compound & space group & method & mean distance from Re to its 13 nearest neighbours [Å] \\
\hline
W2ReMoSn2 & Cmcm & DFT-r2SCAN & 2.919 \\